Computed values

With r2SCAN, we obtain for the Fe-Pt-Ni compound Fe2Pt2Ni3 (Cmmm, No. 65) (under uniaxial strain of -0.5% in the [100] direction) a DOS within ~0.2 eV of E_F of 0.730 states/eV per atom, a spin polarization near the Fermi level of -61.86 % and a largest local spin magnetic moment μ_spin of 2.914 Bohr magnetons.
With revTPSS, we obtain for the Mg-Hf-Ti-Ag compound MgHfTiAg (P4mm, No. 99) a DOS within ~0.2 eV of E_F of 0.542 states/eV per atom and an average band velocity magnitude at E_F of 3.624 10⁵ m/s.
With OFR2, we obtain for the Sc-Ta-Co compound Sc3TaCo4 (P4/mmm, No. 123) a DOS within ~0.2 eV of E_F of 0.868 states/eV per atom.
Calculations on the Ni-Au-In compound Ni2AuIn2 (P3m1, No. 156) (under 4 GPa) with HSE06 yield a DOS within ~0.2 eV of E_F of 0.344 states/eV per atom.
Calculations on NbV4Rh5 (P4/mmm) (+2.4% uniaxial strain along [100]) with AM05 yield a DOS within ~0.2 eV of E_F of 1.137 states/eV per atom.
Calculations on the Ag-Al compound Ag7Al (Fmmm, No. 69) (under +1.5% shear between [010] and [100]) with PBEsol yield a DOS within ~0.2 eV of E_F of 0.284 states/eV per atom, an elastic strain energy of 0.587 meV atom⁻¹ and a τ_shear of 0.791 GPa.
Calculations on Cd4 Se1 Sn1 Te4 (I4/mmm, No. 139) (in the SnGe4SeTe4 lattice) with PBEsol yield a DOS within ~0.2 eV of E_F of 0.261 states/eV per atom.
With optPBE-vdW, we obtain for MoSnSSe3 (Cm) a DOS within ~0.2 eV of E_F of 0.386 states/eV per atom.